First-principles data

* InTlF6 (R-3): HSE06 hybrid DFT calculated E_gap 4.57 eV
* MnCo6 (C2/m): PBEsol+DMFT calculated E_gap 0.00 eV
* W3MoO12 (I4mm): GW (G₀W₀@HSE06) calculated E_gap 1.44 eV
* SeS (C2): r2SCAN+D4 calculated E_gap 1.74 eV